Simulation summary

| Compound | System | Method | Remark | C_Q(¹⁷O) [MHz] |
|---|---|---|---|---|
| amorphous InGaZnO4 (cooled at 270 K/ps) | O atom (bonded to 1 In, 1 Ga and 2 Zn; to 1 In, 1 Ga and 1 Zn without the defect; 2.52 Å from the defect) at an O vacancy holding one H (charge -1; as H on metal; the missing O was bonded to 1 In, 1 Ga and 1 Zn; nearest metals Zn at 1.6 Å, In at 2.0 Å, Ga at 2.5 Å, Zn at 3.1 Å and Zn at 3.5 Å) | LAK on r²SCAN geometries | such values missed their lab check; a learned potential made the glass; it may ionize in a larger cell; metals trap two of the electrons, and in HSE06 such forms are almost never as stable as charge +1; includes a lasting rearrangement of the glass | -2.00 |